{"formula": "amorphous HfO2 with 6.7 OH per nm²", "case": "tetrakis(dimethylamido)hafnium adsorbed on a full inhibitor layer of HCOOH (bound by HCOOH + OH* → CHO2* + H2O; 6.7 per nm²), less one molecule per cell,, 1.19 nm² cell", "xc": "HSE06-D3(BJ)//r2SCAN+rVV10", "remark": "not checked against measurements; one patch of a glass that a learned potential made", "non-dissociative adsorption energy (negative if bound) [eV]": -1.29}